First-principles data

Crystal, Space group, Case, Functional, Remark, Result
Ba2Pd9Hg, P-6m2, (11-21) surface, r2SCAN+rVV10, perhaps lowered by a distortion, surface energy γ 1.4 J/m^2
magnesium aluminum oxide spinel, -, -, GW (G0W0 from r2SCAN), -, calculated electronic band gap 8.8 eV
Al4Cu3O8, P21/c, -, r2SCAN+U, the magnetic order is undecided, magnetization M 0.0 Bohr magnetons per atom
Ag4Hg3Se9Sn2, P1, -, HSE06 hybrid DFT, -, calculated electronic band gap 1.0 eV
Cd2Ga4Ge2Y3, P-3m1, -, r2SCAN meta-GGA, -, ΔHf -0.6 eV per atom
fcc B6Fe23, -, (111) surface, r2SCAN meta-GGA, -, N adsorption energy (r2SCAN) -1.22 eV
ordered NbPtIn0.75Ga0.25, I-42m, (110) surface, r2SCAN+rVV10, -, surface energy γ 2.4 J/m^2
HfN3Ta, Ibca, -, HSE06 hybrid DFT, -, calculated lowest direct bandgap 1.68 eV; calculated electronic band gap Eg with SOC included 1.67 eV
BiSr2, P4/nmm, -, r2SCAN meta-GGA, -, bulk modulus B 27 GPa
OTi3, Cmmm, -, r2SCAN meta-GGA, -, ΔHf -1.5 eV per atom
In5S11Sc6, P-3m1, (0001) surface, r2SCAN+rVV10, -, surface energy γ 0.2 J/m^2
AgAuGeRaS4, P21, -, r2SCAN meta-GGA, -, V/N 26 Å³/atom